PET-MAD-S 1.6 (machine-learned potential) run on Bi5SbSe9, two-dimensional crystal finished: E_f = -0.39 eV/atom
PET-OMAD-S+D3(BJ) (machine-learned potential) run on Sr2MgB2S6 [C2/m] finished: E_f = -1.37 eV/atom
PBE run on PtS2 [Pnnm] (remark: doubtful: it includes the strain energy of another functional's geometry) finished: E_f = -0.12 eV/atom [lab value: PtS2 (P-3m1): formation enthalpy -108.8 kJ/mol, or -0.3759 eV/atom]
vdW-DF-C09 run on Ca2TiSnO6 [P4/mmm] finished: E_f = -2.87 eV/atom